Calculated properties

Task: estimate the HSE06 result for the complex formed by magnesium on the indium site and zinc on the indium site (MgIn–ZnIn) in cubic InP (F-43m).
Answer: E_bind for EF at the VBM (energy cost of separating the pair) 0.04 eV, E_bind for EF at midgap (energy cost of separating the pair) -0.30 eV, E_bind for EF at the CBM (energy cost of separating the pair) -0.30 eV and E_bind for neutral pair from neutral constituents (energy cost of separating the pair) 0.04 eV

Q: What does HSE06 give for S on N's site next to interstitial N in wurtzite AlN (P63mc) (remark: the host may rearrange around S_N–N_i(+2))?
A: The E_bind for S_N^+1 + N_i^+1 → (S_N–N_i)^+2 (energy cost of separating the pair) is -1.29 eV.

Q: What does HSE06 give for N on O's site next to Zr on Ga's site in beta-Ga2O3 (C2/m)?
A: The E_bind for EF at midgap (energy cost of separating the pair) is 0.02 eV, the E_bind for EF at the CBM (energy cost of separating the pair) is 0.40 eV and the E_bind for neutral pair from neutral constituents (energy cost of separating the pair) is 2.11 eV.

Q: What does r2SCAN give for B on Si's site next to B on Si's site in β-Si3N4 (P63/m)?
A: The E_bind for B_Si^-1 + B_Si^0 → (B_Si–B_Si)^-1 (energy cost of separating the pair) is 0.30 eV and the E_bind for B_Si^-1 + B_Si^-1 → (B_Si–B_Si)^-2 (energy cost of separating the pair) is -0.73 eV.